Calculated properties

crystal, system, method, remark, result
substitutional sodium on an tantalum site in a-TaN, site average, RPBE on r²SCAN geometries, not checked against measurements; a learned potential made the glass; only 1 site gave a value; sites were chosen for an easy hop of the host's atom, binding energy to a neighbouring Ta vacancy (positive if they attract) -0.13 eV; barrier to hop into a neighbouring Ta vacancy 0.09 eV; activation energy of the vacancy hop relative to Ta's own (barrier difference less binding) -0.88 eV
substitutional sodium on an tantalum site in a-Ru37Ta37N26, site average, PBEsol on r²SCAN geometries, not checked against measurements; a learned potential made the glass; only 2 sites gave a value; sites were chosen for an easy hop of the host's atom, binding energy to a neighbouring Ta vacancy (positive if they attract) -0.30 eV
substitutional hafnium on an tantalum site in a-TaN, site average, DFT-r2SCAN, not checked against measurements; a learned potential made the glass; some hops don't start from their lowest state; sites were chosen for an easy hop of the host's atom, binding energy to a neighbouring Ta vacancy (positive if they attract) 0.34 eV; barrier to hop into a neighbouring Ta vacancy 1.05 eV; activation energy of the vacancy hop relative to Ta's own (barrier difference less binding) -0.87 eV
Si on Ta's site in amorphous Ta2N, mean over sites, PBEsol on r²SCAN geometries, not checked against measurements; a learned potential made the glass; some hops don't start from their lowest state; only 2 sites gave a value; sites were chosen for an easy hop of the host's atom, binding energy to a neighbouring Ta vacancy (positive if they attract) 0.22 eV; activation energy of the vacancy hop relative to Ta's own (barrier difference less binding) -0.92 eV
substitutional silver on an tantalum site in a-Ta50N32O18, site average, PBEsol on r²SCAN geometries, not checked against measurements; a learned potential made the glass; some hops differ from the host atom's; sites were chosen for an easy hop of the host's atom, binding energy to a neighbouring Ta vacancy (positive if they attract) 0.01 eV
substitutional palladium on an tantalum site in a-Ru50Ta50, site average, DFT-r2SCAN, not checked against measurements; a learned potential made the glass; only 2 sites gave a value; sites were chosen for an easy hop of the host's atom, binding energy to a neighbouring Ta vacancy (positive if they attract) 0.03 eV; barrier to hop into a neighbouring Ta vacancy 1.06 eV
substitutional potassium on an tantalum site in a-Ta4N5, site average, PBEsol on r²SCAN geometries, not checked against measurements; a learned potential made the glass; some hops differ from the host atom's; only 1 site gave a value; sites were chosen for an easy hop of the host's atom, binding energy to a neighbouring Ta vacancy (positive if they attract) -0.56 eV; activation energy of the vacancy hop relative to Ta's own (barrier difference less binding) 2.41 eV